Calculated properties

formula  space group  theory  volume [A^3/atom]
Ga₃AsP₂O₁₂  No. 5  r²SCAN  13.1